Relaxed structures from a DFT study of interstitial O at the perfect basal screw dislocation in GaN (P63mc)

They can include metastable forms and reference structures, such as a clean host or a free molecule. Learned potentials proposed many of the starting structures, and made any amorphous part.

The defect in the dipole's cell (Ga288N288O), relaxed in r2SCAN:
577
Lattice="16.6421 -15.5336 1.5917 16.5744 15.5336 -1.592 0 0 12.7345" pbc="T T T"
N 23.261 7.441 -0.657
Ga 10.363 8.086 -0.636
Ga 23.259 5.485 -0.547
N 12.203 7.452 -0.477
Ga 21.427 8.09 -0.49
N 21.433 10.043 -0.482
Ga 12.199 10.679 -0.506
N 21.414 4.87 -0.357
Ga 12.219 5.502 -0.413
N 17.734 7.458 -0.391
Ga 15.895 8.093 -0.393
N 15.896 10.044 -0.408
Ga 17.735 10.68 -0.396
N 15.901 4.865 -0.298
Ga 17.737 5.508 -0.297
N 17.73 12.631 -0.33
Ga 15.891 13.267 -0.318
N 23.116 2.236 -0.205
N 12.203 2.263 -0.172
Ga 21.342 2.916 -0.155
N 17.716 2.274 -0.097
Ga 15.886 2.916 -0.123
Ga 17.752 0.326 0.136
N 15.922 -0.317 0.153
N 21.428 -0.331 0.239
Ga 12.237 0.318 0.191
N 3.863 2.272 0.199
Ga 29.737 2.925 0.151
N 17.765 -2.904 0.332
Ga 15.927 -2.266 0.308
Ga 23.247 0.338 0.318
N 12.243 -2.918 0.397
Ga 21.448 -2.274 0.427
N 10.426 -0.325 0.385
Ga 10.41 -2.269 0.54
Ga 23.303 -4.856 0.649
N 23.287 -2.904 0.625
Ga 7.612 2.901 0.557
N 7.615 4.851 0.605
Ga 26.036 5.452 0.637
N 10.405 -5.506 0.665
N 27.005 -5.495 0.918
O 25.701 2.386 0.919
N 9.43 7.443 0.942
Ga 24.199 8.077 0.91
Ga 6.7 -4.853 0.954
N 6.689 -2.898 0.972
Ga 26.995 -2.243 1.003
Ga 9.444 5.49 0.961
N 26.972 -0.271 1.085
N 24.179 4.886 1.067
N 20.496 7.464 1.121
Ga 13.131 8.093 1.12
N 13.131 10.043 1.091
Ga 20.501 10.681 1.123
N 28.83 -2.901 1.169
Ga 4.853 -2.273 1.176
N 9.393 2.248 1.248
N 13.146 4.861 1.204
Ga 20.492 5.515 1.233
N 14.971 7.457 1.199
Ga 18.656 8.096 1.194
N 18.66 10.047 1.189
Ga 14.969 10.68 1.182
Ga 6.645 0.347 1.314
Ga 28.8 0.33 1.343
Ga 23.921 2.981 1.33
N 18.655 4.873 1.306
Ga 14.98 5.506 1.279
N 14.963 12.632 1.257
Ga 18.656 13.267 1.269
N 4.838 -0.322 1.383
N 32.53 -0.316 1.423
Ga 13.133 2.914 1.41
Ga 1.145 0.327 1.462
N 14.964 2.272 1.484
N 20.432 2.275 1.485
Ga 18.618 2.922 1.484
N 14.995 -13.261 1.701
Ga 18.685 -12.614 1.737
Ga 14.995 0.323 1.727
N 28.758 2.289 1.726
N 13.171 -0.323 1.798
N 18.67 -0.318 1.756
Ga 20.496 0.334 1.782
Ga 4.799 2.924 1.829
N 18.703 -10.663 1.901
Ga 15.026 -10.027 1.907
N 15.006 -2.906 1.914
Ga 18.684 -2.267 1.918
N 13.189 -10.667 1.977
Ga 20.539 -10.023 1.99
N 15.013 -8.077 1.987
Ga 18.697 -7.439 2.004
N 18.695 -5.49 2
Ga 15.011 -4.854 1.996
N 20.521 -2.907 2.019
Ga 13.167 -2.271 1.962
N 24.248 -0.291 2.039
Ga 9.444 0.319 1.967
N 6.592 2.239 2.018
N 20.535 -8.075 2.09
Ga 13.175 -7.436 2.056
N 13.173 -5.492 2.078
Ga 20.535 -4.857 2.071
Ga 27.024 3.026 2.149
N 9.46 -8.116 2.24
N 9.461 -2.909 2.173
Ga 24.231 -2.245 2.22
N 27.004 4.927 2.222
Ga 6.666 5.487 2.185
Ga 24.236 -7.449 2.294
N 24.24 -5.494 2.26
Ga 9.47 -4.859 2.267
N 7.634 -5.499 2.525
Ga 26.074 -4.845 2.492
N 23.259 7.471 2.54
Ga 10.363 8.088 2.545
N 26.061 -2.889 2.56
Ga 7.639 -2.258 2.552
N 10.39 4.851 2.595
Ga 26.016 0.364 2.717
Ga 23.249 5.534 2.673
N 12.204 7.454 2.704
Ga 21.42 8.103 2.698
N 21.43 10.052 2.702
Ga 12.205 10.677 2.676
N 3.919 -2.901 2.767
Ga 29.766 -2.259 2.784
N 7.685 -0.314 2.758
Ga 10.379 2.908 2.837
N 21.416 4.883 2.832
Ga 12.219 5.503 2.77
N 17.735 7.461 2.795
Ga 15.895 8.094 2.79
N 15.896 10.045 2.773
Ga 17.736 10.681 2.788
N 29.761 -0.304 2.919
N 15.901 4.867 2.887
Ga 17.736 5.511 2.891
N 17.732 12.632 2.852
Ga 15.893 13.267 2.863
N 2.077 -0.316 3.028
Ga 3.903 0.336 3.021
Ga 31.597 0.322 3.025
N 12.203 2.263 3.012
N 23.126 2.264 2.973
N 17.71 2.276 3.1
Ga 15.882 2.917 3.066
Ga 21.333 2.934 3.055
N 17.759 -13.26 3.303
Ga 15.931 -12.616 3.3
N 15.919 -0.317 3.338
Ga 17.747 0.328 3.324
Ga 29.759 2.924 3.337
N 21.424 -0.322 3.423
Ga 12.237 0.318 3.375
N 3.865 2.272 3.379
N 15.946 -10.667 3.484
Ga 17.781 -10.024 3.498
N 17.763 -2.904 3.517
Ga 15.925 -2.265 3.492
Ga 23.233 0.34 3.519
N 21.467 -10.66 3.583
Ga 12.272 -9.999 3.592
N 17.773 -8.075 3.588
Ga 15.935 -7.438 3.579
N 15.933 -5.49 3.589
Ga 17.772 -4.853 3.584
N 12.243 -2.917 3.58
Ga 21.449 -2.272 3.61
N 10.426 -0.325 3.568
N 25.973 2.277 3.591
N 12.246 -8.061 3.656
Ga 21.467 -7.443 3.696
N 21.468 -5.491 3.678
Ga 12.242 -4.864 3.677
Ga 10.41 -2.269 3.723
Ga 7.612 2.9 3.739
Ga 10.394 -7.454 3.817
N 10.402 -5.501 3.845
Ga 23.306 -4.847 3.829
N 23.291 -2.891 3.802
N 7.615 4.85 3.787
N 23.303 -8.093 3.863
Ga 26.036 5.53 3.86
N 27.008 -5.493 4.097
Ga 6.698 -4.849 4.136
Ga 9.444 5.49 4.144
N 9.43 7.442 4.123
Ga 24.195 8.104 4.109
N 6.689 -2.894 4.154
Ga 27.01 -2.253 4.191
N 24.218 4.873 4.24
N 27.021 -0.307 4.297
N 20.497 7.467 4.308
Ga 13.133 8.089 4.303
N 13.136 10.038 4.273
Ga 20.502 10.682 4.31
N 28.845 -2.907 4.351
Ga 4.853 -2.272 4.359
N 9.393 2.247 4.431
Ga 24.21 2.918 4.395
N 13.147 4.861 4.387
Ga 20.495 5.52 4.428
N 14.973 7.456 4.383
Ga 18.657 8.098 4.38
N 18.661 10.047 4.373
Ga 14.974 10.676 4.366
N 14.974 12.626 4.441
Ga 6.645 0.347 4.497
Ga 28.837 0.325 4.536
N 18.66 4.873 4.491
Ga 14.981 5.505 4.464
Ga 18.657 13.267 4.453
N 4.838 -0.321 4.566
N 32.534 -0.316 4.598
Ga 1.149 0.327 4.642
Ga 13.132 2.913 4.596
N 14.964 2.273 4.673
N 20.446 2.275 4.676
Ga 18.628 2.922 4.675
N 15.003 -13.262 4.871
Ga 18.687 -12.612 4.915
N 18.672 -0.318 4.94
Ga 14.994 0.324 4.913
N 28.826 2.274 4.91
N 13.17 -0.322 4.983
Ga 20.497 0.333 4.973
Ga 4.799 2.923 5.011
N 18.704 -10.662 5.081
Ga 15.026 -10.023 5.089
N 15.005 -2.905 5.099
Ga 13.167 -2.27 5.146
Ga 18.685 -2.267 5.102
Ga 27.005 2.932 5.134
N 13.19 -10.664 5.153
Ga 20.54 -10.022 5.172
N 15.012 -8.075 5.171
Ga 13.173 -7.433 5.244
Ga 18.698 -7.438 5.186
N 18.696 -5.489 5.183
Ga 15.01 -4.853 5.179
N 20.523 -2.905 5.201
N 24.272 -0.301 5.207
Ga 9.443 0.318 5.151
N 6.593 2.239 5.201
N 20.536 -8.074 5.272
N 13.172 -5.489 5.263
Ga 20.537 -4.856 5.255
N 9.457 -8.064 5.437
N 24.24 -5.495 5.44
N 9.462 -2.905 5.357
Ga 24.24 -2.252 5.401
N 27.012 4.874 5.38
Ga 6.666 5.485 5.368
Ga 24.235 -7.45 5.476
Ga 9.471 -4.855 5.452
N 7.631 -5.481 5.713
Ga 26.076 -4.854 5.675
N 26.066 -2.902 5.743
Ga 7.638 -2.258 5.737
N 23.266 7.446 5.722
Ga 10.365 8.08 5.728
N 10.389 4.85 5.778
N 7.684 -0.313 5.943
Ga 26.055 0.338 5.907
Ga 23.274 5.491 5.851
N 12.205 7.45 5.888
Ga 21.43 8.093 5.885
N 21.433 10.046 5.886
Ga 12.209 10.667 5.859
N 3.921 -2.9 5.952
Ga 29.778 -2.271 5.968
Ga 10.377 2.907 6.021
N 21.433 4.875 6.013
Ga 12.219 5.5 5.953
N 17.737 7.458 5.98
Ga 15.897 8.091 5.975
N 15.899 10.041 5.958
Ga 17.738 10.679 5.973
N 17.736 12.63 6.037
Ga 15.898 13.264 6.048
N 29.79 -0.321 6.105
N 23.213 2.256 6.096
N 15.906 4.865 6.071
Ga 17.742 5.508 6.078
N 2.078 -0.316 6.21
Ga 3.903 0.336 6.205
Ga 31.616 0.321 6.209
N 12.201 2.263 6.196
Ga 21.41 2.923 6.217
N 17.721 2.276 6.287
Ga 15.89 2.916 6.252
N 17.768 -13.261 6.481
Ga 15.943 -12.615 6.477
N 15.921 -0.316 6.522
Ga 17.75 0.328 6.509
Ga 29.789 2.922 6.499
N 21.443 -0.322 6.6
Ga 12.236 0.318 6.559
N 3.868 2.272 6.562
N 15.949 -10.666 6.662
Ga 17.783 -10.023 6.679
N 17.764 -2.903 6.701
Ga 15.926 -2.265 6.676
Ga 23.259 0.344 6.686
N 26.008 2.25 6.652
N 21.467 -10.661 6.765
Ga 12.265 -10.017 6.776
N 12.245 -8.07 6.841
N 17.775 -8.075 6.77
Ga 15.937 -7.437 6.762
N 15.934 -5.489 6.772
Ga 17.772 -4.852 6.767
N 12.243 -2.913 6.765
Ga 21.457 -2.272 6.791
N 10.425 -0.324 6.753
Ga 21.467 -7.445 6.878
N 21.468 -5.494 6.86
Ga 12.245 -4.858 6.862
Ga 10.41 -2.268 6.908
Ga 7.61 2.9 6.924
N 23.302 -8.096 7.044
Ga 10.403 -7.437 7.011
N 10.405 -5.489 7.033
Ga 23.306 -4.852 7.01
N 23.294 -2.898 6.979
N 7.614 4.85 6.971
Ga 26.058 5.502 7.021
N 27.012 -5.503 7.278
Ga 6.698 -4.845 7.326
N 6.688 -2.891 7.341
Ga 9.444 5.488 7.328
N 9.431 7.44 7.308
Ga 24.201 8.084 7.29
Ga 27.019 -2.273 7.37
N 24.242 4.843 7.425
N 28.854 -2.92 7.534
Ga 4.851 -2.271 7.545
N 27.051 -0.333 7.47
N 20.501 7.457 7.49
Ga 13.134 8.084 7.487
N 13.138 10.032 7.458
Ga 14.975 10.673 7.55
Ga 20.504 10.677 7.495
N 9.391 2.248 7.615
Ga 24.262 2.883 7.581
N 13.146 4.86 7.571
Ga 14.981 5.503 7.647
Ga 20.512 5.506 7.61
N 14.974 7.453 7.566
Ga 18.663 8.093 7.564
N 18.663 10.044 7.559
N 14.978 12.622 7.625
Ga 18.657 13.265 7.639
Ga 6.644 0.347 7.683
Ga 28.863 0.313 7.711
N 18.672 4.869 7.675
N 4.835 -0.32 7.752
N 32.544 -0.32 7.786
Ga 1.155 0.326 7.827
N 20.494 2.275 7.848
Ga 13.132 2.913 7.778
N 14.963 2.271 7.853
Ga 18.662 2.918 7.853
N 15.035 -13.264 8.05
Ga 18.691 -12.613 8.097
N 18.683 -0.316 8.121
Ga 14.995 0.323 8.096
N 28.881 2.26 8.062
N 13.171 -0.321 8.167
Ga 20.513 0.333 8.152
Ga 4.796 2.922 8.197
Ga 27.065 2.921 8.177
N 13.203 -10.666 8.331
N 18.705 -10.663 8.264
Ga 15.032 -10.023 8.27
N 15.006 -2.906 8.283
Ga 13.168 -2.27 8.331
Ga 18.689 -2.267 8.284
Ga 9.443 0.319 8.335
Ga 20.54 -10.024 8.355
N 15.016 -8.074 8.354
Ga 13.177 -7.438 8.425
Ga 18.698 -7.439 8.37
N 13.174 -5.492 8.446
N 18.696 -5.49 8.366
Ga 15.011 -4.854 8.364
Ga 20.537 -4.858 8.436
N 20.525 -2.908 8.38
N 24.285 -0.313 8.377
N 6.59 2.239 8.386
N 20.536 -8.077 8.454
N 9.46 -2.906 8.542
N 27.035 4.861 8.542
N 9.465 -8.081 8.614
N 24.238 -5.508 8.619
Ga 9.47 -4.856 8.639
Ga 24.243 -2.261 8.578
Ga 6.665 5.484 8.553
Ga 24.234 -7.459 8.657
N 7.633 -5.493 8.895
Ga 26.074 -4.87 8.853
N 26.064 -2.925 8.914
Ga 7.638 -2.257 8.922
N 23.272 7.425 8.903
Ga 10.363 8.081 8.914
Ga 26.085 0.34 9.041
N 10.389 4.85 8.963
Ga 23.294 5.458 9.038
Ga 12.211 10.66 9.044
N 3.921 -2.904 9.137
N 7.683 -0.312 9.127
Ga 12.219 5.501 9.138
N 12.205 7.452 9.073
Ga 21.437 8.083 9.065
N 15.897 10.041 9.144
N 21.436 10.039 9.07
Ga 29.782 -2.28 9.151
Ga 10.377 2.907 9.205
N 21.444 4.864 9.201
N 17.735 7.456 9.161
Ga 15.896 8.091 9.158
Ga 17.737 10.678 9.157
N 17.732 12.629 9.223
Ga 15.892 13.264 9.236
N 29.799 -0.331 9.291
N 23.261 2.246 9.337
N 15.904 4.864 9.253
Ga 17.74 5.506 9.254
N 2.076 -0.318 9.4
Ga 3.901 0.336 9.392
Ga 31.622 0.317 9.394
N 12.201 2.263 9.379
Ga 15.891 2.915 9.428
Ga 21.446 2.909 9.411
N 17.72 2.272 9.453
N 17.779 -13.262 9.666
Ga 15.957 -12.616 9.659
N 15.924 -0.317 9.704
Ga 12.236 0.318 9.743
Ga 17.754 0.325 9.688
N 26.087 2.232 9.651
Ga 29.813 2.913 9.663
N 15.952 -10.667 9.847
N 21.445 -0.329 9.779
N 3.864 2.272 9.75
Ga 17.785 -10.024 9.864
Ga 15.938 -7.438 9.946
N 12.243 -2.917 9.948
N 17.766 -2.904 9.883
Ga 15.928 -2.266 9.859
N 10.426 -0.325 9.936
Ga 23.266 0.329 9.859
N 21.465 -10.661 9.95
Ga 12.278 -10.021 9.954
N 12.251 -8.073 10.024
N 17.777 -8.076 9.955
N 15.935 -5.49 9.956
N 21.464 -5.499 10.043
Ga 12.244 -4.863 10.045
Ga 17.774 -4.853 9.951
Ga 21.456 -2.278 9.971
Ga 21.464 -7.449 10.062
N 23.288 -2.92 10.149
Ga 10.41 -2.269 10.092
Ga 7.61 2.9 10.108
N 23.302 -8.096 10.231
Ga 10.406 -7.451 10.191
N 10.406 -5.499 10.216
Ga 23.303 -4.867 10.187
N 7.614 4.85 10.156
Ga 26.057 5.479 10.193
N 27.009 -5.5 10.467
Ga 6.7 -4.851 10.507
N 6.689 -2.896 10.524
Ga 27.019 -2.313 10.531
Ga 9.444 5.489 10.513
N 9.43 7.442 10.493
Ga 24.204 8.078 10.464
N 27.059 -0.386 10.605
N 24.251 4.816 10.625
N 13.133 10.037 10.649
N 28.858 -2.93 10.717
Ga 4.853 -2.273 10.729
N 20.497 7.456 10.669
Ga 13.132 8.088 10.674
Ga 18.659 8.093 10.745
N 18.662 10.044 10.741
Ga 14.971 10.676 10.735
Ga 20.503 10.676 10.675
N 9.392 2.247 10.799
N 13.146 4.861 10.755
Ga 14.981 5.504 10.829
Ga 20.499 5.506 10.781
N 14.972 7.454 10.75
N 14.966 12.626 10.811
Ga 18.657 13.265 10.822
N 4.837 -0.322 10.936
Ga 6.644 0.347 10.866
Ga 28.857 0.294 10.886
Ga 24.323 2.83 10.877
N 18.661 4.868 10.854
N 32.532 -0.319 10.981
Ga 1.147 0.325 11.017
N 14.965 2.271 11.033
N 20.456 2.263 11.008
Ga 13.133 2.913 10.96
Ga 18.639 2.917 11.023
N 15.051 -13.269 11.232
N 28.912 2.241 11.234
Ga 27.144 2.925 11.174
Ga 18.685 -12.615 11.289
N 13.171 -0.322 11.349
N 18.68 -0.32 11.304
Ga 14.996 0.322 11.277
Ga 20.511 0.325 11.33
Ga 4.797 2.923 11.382
N 13.204 -10.674 11.517
N 18.703 -10.664 11.451
Ga 15.034 -10.026 11.455
Ga 20.539 -10.025 11.541
N 15.017 -8.077 11.538
Ga 15.011 -4.855 11.547
N 15.006 -2.907 11.466
Ga 13.168 -2.271 11.513
Ga 18.689 -2.269 11.468
Ga 9.443 0.319 11.518
N 20.535 -8.077 11.641
Ga 13.177 -7.44 11.609
Ga 18.698 -7.439 11.555
N 13.174 -5.494 11.631
N 18.696 -5.49 11.551
Ga 20.538 -4.859 11.62
N 20.527 -2.909 11.565
N 24.215 -0.369 11.559
N 6.591 2.239 11.571
N 9.461 -2.91 11.725
N 27.035 4.82 11.724
Ga 6.665 5.487 11.737
N 9.469 -8.1 11.795
Ga 24.234 -7.452 11.844
N 24.236 -5.497 11.809
Ga 9.472 -4.861 11.821
Ga 24.21 -2.296 11.758
Ga 26.074 -4.858 12.045
N 7.635 -5.498 12.076
N 26.059 -2.903 12.105
Ga 7.639 -2.259 12.105
Ga 26.028 0.185 12.119
N 10.389 4.851 12.146
N 25.815 2.104 12.223
N 3.92 -2.904 12.319
Ga 29.768 -2.273 12.339
N 7.684 -0.314 12.31
Ga 10.378 2.908 12.388
N 29.766 -0.321 12.49
N 2.076 -0.318 12.583
Ga 3.901 0.336 12.575
Ga 31.595 0.322 12.585
N 17.763 -13.262 12.859
Ga 15.934 -12.62 12.86
N 15.947 -10.671 13.036
Ga 17.781 -10.026 13.05
N 21.466 -10.66 13.135
Ga 12.273 -10.023 13.139
N 17.775 -8.077 13.139
Ga 15.937 -7.439 13.131
N 15.934 -5.491 13.14
Ga 17.773 -4.853 13.134
N 12.248 -8.078 13.207
Ga 21.465 -7.446 13.247
N 21.465 -5.495 13.229
Ga 12.242 -4.864 13.228
N 23.303 -8.093 13.416
Ga 10.4 -7.46 13.373
